DFT results

adsorbate-free W(110) against non-crystalline Si<sub>3</sub>N<sub>4</sub> with 4.3 NH<sub>2</sub> and 4.3 NH per square nanometre, initial uptake of tris(dimethylamino)silane after the inhibitor (dimethylamino)trimethylsilane (100 Pa; a layer with a one-molecule gap in each cell wherever it stays), precursor gas at 10 Pa / transition-state theory on rev-vdW-DF2//r2SCAN+rVV10 (no better than guessing on published processes) (remark: this method missed its lab check on sticking probabilities; first steps on ideal surfaces, not a film's selectivity; one patch of a glass that a learned potential made; the reference surface relaxed to a lower form; the slab has a lower form; this approach missed its lab check on selectivity; uptake on W(110) is rough) / log10 of the ratio of the uptake rate on W(110) to that on Si<sub>3</sub>N<sub>4</sub> at 150 °C: 12.9 / log10 of the ratio of the uptake rate on W(110) to that on Si<sub>3</sub>N<sub>4</sub> at 250 °C: 11.7 / log10 of the ratio of the uptake rate on W(110) to that on Si<sub>3</sub>N<sub>4</sub> at 350 °C: 10.9